According to r²SCAN+rVV10, C₉H₆O₇Sr [P1̄] has a K of 20.1 GPa.
At the r²SCAN+rVV10 level, Ba₂Sn₂Bi [Cmmm] shows a Vzz at the Ba nucleus of 7.08 ×10²¹ V/m², an EFG asymmetry parameter η at the Ba site of 0.61, an unsigned quadrupole coupling constant (QCC) of Ba of 40.4 MHz, a highest pure quadrupole resonance frequency of barium of 21.4 MHz, a Vzz at the Sn nucleus of -15.1 ×10²¹ V/m² and an EFG asymmetry parameter η at the Sn site of 0.04.
At the r²SCAN level, Y3MnCo8 [R3m] shows a DOS at the Fermi level of 0.82 per eV per atom.
At the HSE level, Fe3VSb2(PO4)6 [P1] shows a max. abs. magnetic moment per Fe atom (within atomic spheres) of 4.13 μ_B, a max. abs. magnetic moment per V atom (within atomic spheres) of 1.55 μ_B and a max. abs. magnetic moment per O atom (within atomic spheres) of 0.11 μ_B.
According to r²SCAN, La₂Ge [Pnma] has a μ_0M_s of 0.079 T and a Fermi-level spin polarization of 22 %.
According to r²SCAN+rVV10, La₅Y₃As₈ [R3̄m] has a solar absorptivity of the opaque material of 64 %, a fraction of daylight transmitted by a 10-nm-thick film of 44 %, a hyperbolic bandwidth of 0.00 eV and an average imaginary part of the interband relative permittivity (800–2500 nm) of 8.9.
According to r²SCAN, BaZn2Ga6 [P4/mmm] has a real part of the dielectric function at 633 nm of -9.4 and an Im(ε) at 633 nm of 29.
At the r²SCAN level, LaMgPd₄Ga₂ [R3̄m] shows a bulk modulus of 108 GPa.